Calculated properties

MACE-MPA-0 (machine-learned potential) gives tetragonal Ag2HgSiTe4 in I-42m a bulk modulus of 35 GPa.